La2RuIrP2O2 (P-4m2); DFT-r2SCAN; absorption cross section per particle volume (C_abs/V) for a small sphere immersed in water, 400 to 700 nm: 12 μm²/μm³; absorption cross section per particle volume (C_abs/V) for a small sphere immersed in water, 700 to 1350 nm: 2.7 μm²/μm³
Y2Pd3Ag2 (C2/m, monoclinic); DFT-r2SCAN; absorption cross section per particle volume (C_abs/V) for a small sphere immersed in water, 400 to 700 nm: 22 μm²/μm³; absorption cross section per particle volume (C_abs/V) for a small sphere immersed in water, 700 to 1350 nm: 6.3 μm²/μm³
Ca2Ni4ZnAs3 (P-4m2, tetragonal); DFT-r2SCAN; absorption cross section per particle volume (C_abs/V) for a small sphere immersed in water, 400 to 700 nm: 29 μm²/μm³; absorption cross section per particle volume (C_abs/V) for a small sphere immersed in water, 700 to 1350 nm: 7.0 μm²/μm³
Mg2ZnGa2 (Amm2, orthorhombic); DFT-r2SCAN; absorption cross section per particle volume (C_abs/V) for a small sphere immersed in water, 400 to 700 nm: 7.0 μm²/μm³; absorption cross section per particle volume (C_abs/V) for a small sphere immersed in water, 700 to 1350 nm: 2.4 μm²/μm³
VNiAl (Cmcm, orthorhombic); DFT-r2SCAN; absorption cross section per particle volume (C_abs/V) for a small sphere immersed in water, 400 to 700 nm: 13 μm²/μm³; absorption cross section per particle volume (C_abs/V) for a small sphere immersed in water, 700 to 1350 nm: 5.0 μm²/μm³
La2Au (C2/m); DFT-r2SCAN; absorption cross section per particle volume (C_abs/V) for a small sphere immersed in water, 400 to 700 nm: 23 μm²/μm³; absorption cross section per particle volume (C_abs/V) for a small sphere immersed in water, 700 to 1350 nm: 3.9 μm²/μm³
Mg4In3Ga3 (I-43d); DFT-r2SCAN; absorption cross section per particle volume (C_abs/V) for a small sphere immersed in water, 400 to 700 nm: 6.0 μm²/μm³; absorption cross section per particle volume (C_abs/V) for a small sphere immersed in water, 700 to 1350 nm: 1.9 μm²/μm³
BaNiSbH2 (P63/mmc, hexagonal); DFT-r2SCAN; absorption cross section per particle volume (C_abs/V) for a small sphere immersed in water, 400 to 700 nm: 26 μm²/μm³; absorption cross section per particle volume (C_abs/V) for a small sphere immersed in water, 700 to 1350 nm: 14 μm²/μm³
Pt6InSn (P4/mmm, tetragonal); DFT-r2SCAN; absorption cross section per particle volume (C_abs/V) for a small sphere immersed in water, 400 to 700 nm: 11 μm²/μm³; absorption cross section per particle volume (C_abs/V) for a small sphere immersed in water, 700 to 1350 nm: 2.3 μm²/μm³
YNi2As2 (I4/mmm, tetragonal); DFT-r2SCAN; absorption cross section per particle volume (C_abs/V) for a small sphere immersed in water, 400 to 700 nm: 19 μm²/μm³; absorption cross section per particle volume (C_abs/V) for a small sphere immersed in water, 700 to 1350 nm: 5.8 μm²/μm³
Y2Ni4CuGe3 (P-4m2, tetragonal); DFT-r2SCAN; absorption cross section per particle volume (C_abs/V) for a small sphere immersed in water, 400 to 700 nm: 23 μm²/μm³; absorption cross section per particle volume (C_abs/V) for a small sphere immersed in water, 700 to 1350 nm: 6.6 μm²/μm³
V3Cr3Si2 (R32, rhombohedral); DFT-r2SCAN; absorption cross section per particle volume (C_abs/V) for a small sphere immersed in water, 400 to 700 nm: 8.7 μm²/μm³; absorption cross section per particle volume (C_abs/V) for a small sphere immersed in water, 700 to 1350 nm: 2.9 μm²/μm³